DFT results

Crystal; Symmetry; System; Theory; Remark; Result
Sc₇BCl₁₂; R3; -; r²SCAN; -; "r.m.s. amplitude of thermal vibration of Sc along the c-axis at T = 298 K 0.093 Å; r.m.s. amplitude of thermal vibration of Sc transverse to the c-axis at T = 298 K 0.094 Å; r.m.s. amplitude of thermal vibration of B along the c-axis at T = 298 K 0.090 Å; r.m.s. amplitude of thermal vibration of B transverse to the c-axis at T = 298 K 0.091 Å; r.m.s. amplitude of thermal vibration of Cl along the c-axis at T = 298 K 0.111 Å; r.m.s. amplitude of thermal vibration of Cl transverse to the c-axis at T = 298 K 0.112 Å"
Cr₄InAgS₈ thiospinel; -; at 600 K; r²SCAN; -; "50% quantile of the κ_L-weighted phonon frequency distribution for a 100 nm grain size 59 cm-1; 90% quantile of the κ_L-weighted phonon frequency distribution for a 100 nm grain size 193 cm-1"
KAsO2; Pbcm; electrons; HSE06 + SOC; -; "(PF/τ)_max (300 K) 22 ×10¹⁰ W/(m K² s); (PF/τ)_max (600 K) 40 ×10¹⁰ W/(m K² s); (PF/τ)_max (900 K) 48 ×10¹⁰ W/(m K² s)"
CaBa₂C₆O₆N₆; R3̄; -; HSE06; -; "optical permittivity ε_opt 3.11; refractive index 1.76; optical anisotropy Δn 0.301; normal-incidence reflectivity from ε_∞ 0.076; electronic part of the polarisability (α_el) 25.6 Å³ per formula unit"
AlMoO₉P₂; P4/ncc; at 300 K; r2SCAN+U; -; "phononic part of the thermal conductivity 1.7 W m-1 K-1; lattice thermal conductivity κ_l in the absence of isotopic disorder 1.7 W m-1 K-1; polycrystalline lattice thermal conductivity (100 nm grain size) 1.5 W m-1 K-1; thermal diffusivity due to phonons 0.82 mm²/s; C_V 2.01 MJ/(m³ K); heat-capacity-weighted phonon–phonon linewidth in per cent of frequency 6.0"
MnSO3; P21/c; -; r2SCAN+U; without LO-TO splitting; highest Γ-point phonon frequency 971 cm-1
GeO2; Pna21; -; r²SCAN; -; "per-axis rms displacement of Ge atoms from equilibrium at 0 K 0.039 Å; per-axis rms displacement of O atoms from equilibrium at 0 K 0.063 Å"
Na₂GeTeO₆; P3̄1c; at 300 K; r²SCAN; -; "50% quantile of the κ_L-weighted phonon frequency distribution for a 100 nm grain size 95 cm-1; 90% quantile of the κ_L-weighted phonon frequency distribution for a 100 nm grain size 239 cm-1"